PtPdGe2 [P21] was studied in optB88-vdW, where its near-Fermi-level density of states (DOS, window half-width ≈ 0.4 eV) equals 0.315 states/eV per atom.
Al substituting for Ti in MoS4Ti [#187] (1 in 4) was studied in rev-vdW-DF2, where its near-Fermi-level density of states (DOS, window half-width ≈ 0.4 eV) equals 0.221 states/eV per atom.
Within DFT (PBEsol), neutral interstitial Cu in C2GeSi9 [#6] (24-atom cell) is found to have a near-Fermi-level density of states (DOS, window half-width ≈ 0.4 eV) of 0.150 states/eV per atom.
Within DFT (PBE), La2Pd2Pt2Ga3Al3 [P-3m1] is found to have a near-Fermi-level density of states (DOS, window half-width ≈ 0.4 eV) of 0.410 states/eV per atom.
Vanadium substituting for Cr in B1 chromium monocarbide (1 in 16) was studied in DFT (r2SCAN), where its near-Fermi-level density of states (DOS, window half-width ≈ 0.4 eV) equals 0.469 states/eV per atom, its spin polarization ratio near the Fermi energy equals 63.50 %, its total magnetic moment per cell equals 28.69 μB and its highest spin moment of any atom equals 2.188 μB.
Ba substituting for Ac (8-fold site) in Ac4Ge2HgLi [#166] (6.25% Ba) was studied in rev-vdW-DF2, where its near-Fermi-level density of states (DOS, window half-width ≈ 0.4 eV) equals 0.862 states/eV per atom.
HfN4Ti3 [#12] was studied in DFT (PBEsol), where its near-Fermi-level density of states (DOS, window half-width ≈ 0.4 eV) equals 0.401 states/eV per atom.
Within DFT (PBE), a neutral Te vacancy in NbS2TaTe2 [#187] (24-atom cell) (remark: doubtful) is found to have a near-Fermi-level density of states (DOS, window half-width ≈ 0.4 eV) of 0.641 states/eV per atom.
A neutral Fe vacancy (site 2 of 2) in BiFe6Ga [#187] (24-atom cell) was studied in DFT (PBE), where its near-Fermi-level density of states (DOS, window half-width ≈ 0.4 eV) equals 0.711 states/eV per atom, its spin polarization ratio near the Fermi energy equals -24.33 %, its total magnetic moment per cell equals 40.34 μB and its highest spin moment of any atom equals 2.537 μB.
Within GFN1-xTB (tight binding), CuSe4Zr2 [#227] is found to have a near-Fermi-level density of states (DOS, window half-width ≈ 0.4 eV) of 0.864 states/eV per atom.
Pd substituting for Au in AuGeLi2 [#216] (1 in 8) was studied in revTPSS (remark: doubtful: the k-mesh, or the interpolation on it, may be too coarse), where its near-Fermi-level density of states (DOS, window half-width ≈ 0.4 eV) equals 0.255 states/eV per atom.
Within optB88-vdW, a neutral Si-on-Ti antisite in Nb2Si4TaTi [#25] (32-atom cell) is found to have a near-Fermi-level density of states (DOS, window half-width ≈ 0.4 eV) of 0.494 states/eV per atom.
Within DFT (PBEsol), Ge5Pb3Sn2 [#160] is found to have a near-Fermi-level density of states (DOS, window half-width ≈ 0.4 eV) of 0.138 states/eV per atom.
The (001) surface of beta-tin Si [I41/amd] (5.3 Å film) was studied in DFT (r2SCAN), where its near-Fermi-level density of states (DOS, window half-width ≈ 0.4 eV) equals 0.354 states/eV per atom.
N substituting for C (site 6 of 6) in C6MoSi5 [#8] (1 in 18) was studied in DFT (PBEsol), where its near-Fermi-level density of states (DOS, window half-width ≈ 0.4 eV) equals 0.206 states/eV per atom.
An atomically thin sheet of MoSeTe3Ti was studied in DFT (LDA), where its near-Fermi-level density of states (DOS, window half-width ≈ 0.4 eV) equals 0.657 states/eV per atom.
ZrNiAl [P-62m] was studied in DFT (PBEsol), where its near-Fermi-level density of states (DOS, window half-width ≈ 0.4 eV) equals 0.578 states/eV per atom.
Within DFT (PBEsol), a neutral Bi-on-Ga antisite (site 2 of 2) in Ga2AlBi3 [P3m1] (24-atom cell) is found to have a near-Fermi-level density of states (DOS, window half-width ≈ 0.4 eV) of 0.187 states/eV per atom.
Within DFT (LDA), MoSSe3Sn [#8] is found to have a near-Fermi-level density of states (DOS, window half-width ≈ 0.4 eV) of 0.432 states/eV per atom.
Within DFT (PBEsol), P substituting for O (site 2 of 4) in HfNbO8Ti2 [#35] (1 in 16) is found to have a near-Fermi-level density of states (DOS, window half-width ≈ 0.4 eV) of 0.220 states/eV per atom, a total magnetic moment per cell of 0.004 μB and a highest spin moment of any atom of 0.001 μB.
Pb substituting for Ag in hexagonal silver(I) oxide (1 in 18) was studied in DFT (PBEsol), where its near-Fermi-level density of states (DOS, window half-width ≈ 0.4 eV) equals 0.479 states/eV per atom.
Within DFT (PBE), neutral interstitial H in tungsten mononitride [#156] (36-atom cell) is found to have a near-Fermi-level density of states (DOS, window half-width ≈ 0.4 eV) of 0.611 states/eV per atom.
Within PBE+D3, Sb substituting for Te in S2SeSn2Te [#156] (under -0.75% of biaxial strain in the (0001) plane (on the ordered crystal's own axes), 1 in 4) is found to have a near-Fermi-level density of states (DOS, window half-width ≈ 0.4 eV) of 0.287 states/eV per atom.
CuZn [#166] was studied in DFT (PBEsol), where its near-Fermi-level density of states (DOS, window half-width ≈ 0.4 eV) equals 0.273 states/eV per atom.